| Compound | Case | Method | Remark | Result |
|---|---|---|---|---|
| bare monoclinic HfO2(-111) | ligand transfer O* + CF4 → O-CF3* + F*, which hands F to a top Hf atom (originally bonded to 6 O), 1.31 nm² cell | r2SCAN+rVV10 | not checked against measurements; the ligand ends on another atom | E_rxn at the lowest-energy site found, separated reactants → product -2.68 eV |
| amorphous Si3N4 with 4.3 NH2 and 4.3 NH per 100 Å² of surface | reaction [C2H3O2]* + Hf(MeCp)2Me2 → Me* + [C2H3O2]Hf(MeCp)2Me (Hf(MeCp)2Me2 = dimethylbis(methylcyclopentadienyl)hafnium) at a full inhibitor layer of acetic acid (bound by AcOH + NH2* → C2H3O2* + NH3; 4.3 per nm²), slab cell with a surface area of 1.16 nm² | r2SCAN+rVV10 | not checked against measurements; its edge-sharing tetrahedra may be unusually reactive; one patch of a glass that a learned potential made; the slab has a lower form | reaction energy to the adsorbed products, relative to the separated reactants -1.62 eV; reaction energy including product desorption, relative to the separated reactants -0.69 eV |
| bare W(110) surface | reaction MoF6 → MoF5* + F* at a full inhibitor layer of aniline (bound by aniline → C6H6N* + ½ H2; 2.0 per nm²), slab cell with a surface area of 1.48 nm² | r2SCAN+rVV10 | not checked against measurements; other bonds change too | reaction energy to the adsorbed products, relative to the separated reactants -5.24 eV |
| bare Ru(0001) surface | reaction CoCp2 → C10H9Co* + H* (by C-H scission; CoCp2 = bis(cyclopentadienyl)cobalt), slab cell with a surface area of 1.01 nm² | r2SCAN+rVV10 | not checked against measurements | reaction energy to the adsorbed products, relative to the separated reactants -2.55 eV |
| reaction Mo((CH3)3CN)2Cl* + AlH3Cl* → MoH((CH3)3CN)2Cl* + AlH2Cl* on Mo(110) | - | optB88-vdW//rev-vdW-DF2 | this method puts whole depositions too far uphill; a bond is so stretched that an adsorbate may be little more than its pieces; a ligand is bound by another atom than usual | ΔE_rxn (species adsorbed separately) -0.86 eV |
| the reaction CH3CH(C)OH* → CH3CHC* + OH* on Co(0001) | - | RPBE//rev-vdW-DF2 | not checked against measurements | ΔE_rxn (species adsorbed separately) -0.44 eV |
| dried a-SiO2 with strained, exposed Si sites and 1.4 free OH/nm² | reaction SiCl4 → SiCl3* + Cl*, slab cell with a surface area of 1.45 nm² | optB88-vdW//r2SCAN+rVV10 | not checked against measurements; one patch of a glass that a learned potential made; the slab has a lower form | reaction energy to the adsorbed products, relative to the separated reactants -3.23 eV |
| detachment of CH3N(CH3)CH2C(CH3)O from the Cu adatom of Cu(CH3N(CH3)CH2C(CH3)O)* on Cu(111), with CH3N(CH3)CH2C(CH3)O remaining on the surface | - | RPBE//rev-vdW-DF2 | this method puts whole depositions too far uphill | ΔE_rxn (species adsorbed separately) 0.95 eV |
| RuCl2(CO)3* + AlH3* → RuCl(CO)3* + AlH3Cl* step on the (100) surface of RuAl with Al termination | - | optB88-vdW//rev-vdW-DF2 | this method puts whole depositions too far uphill | ΔE_rxn (species adsorbed separately) -1.02 eV |
| formation of SiCl2OCH(CH3)2* and an adsorbed chlorine atom from SiCl3OCH(CH3)2* on silicon-terminated C49-type TiSi2(021) (Miller indices for a < c < b) | - | r2SCAN+rVV10//rev-vdW-DF2 | not checked against measurements | ΔE_rxn (species adsorbed separately) -1.26 eV |
| Cu2O(100) with 5.6 bridging OH per 100 Å² (model for the native oxide on copper) | reaction [C2H5O]* + HfCl4 → Cl* + [C2H5O]HfCl3 at a full inhibitor layer of ethanol (bound by EtOH + OH* → C2H5O* + H2O; 5.6 per nm²), slab cell with a surface area of 1.43 nm² | rev-vdW-DF2//r2SCAN+rVV10 | not checked against measurements; other bonds change too | reaction energy to the adsorbed products, relative to the separated reactants -1.04 eV |
| otherwise clean (2×1)-Si(001) with a lone C atom right below the active site | reaction SiH2* → SiH* + H* (decomposition of an adsorbed fragment; the group's H moves to a surface Si atom that is bonded to its site) bridging neighbouring atoms of two dimers in one row (Si and Si), lateral cell area of 2.36 nm² | HSE06-D3(BJ)//r2SCAN+rVV10 | not checked against measurements | ΔE_rxn, product at the best site found -0.57 eV |